Computed values

HCl adsorbed on hydroxylated wurtzite ZnO(0001), with 5.6 bridging OH per nm², coverage 0.92 per nm², reacted: split into Cl (on Zn) and H (on O), 1 Cl-H bond opened | r2SCAN+rVV10 (remark: the slab has an unscreened polarization field) | minimum Cl-Zn distance between adsorbate Cl and surface Zn: 2.50 Å | minimum H-O distance between adsorbate H and surface O: 0.97 Å | shortest hydrogen bond donated by surface O-H groups, H···Cl distance: 2.33 Å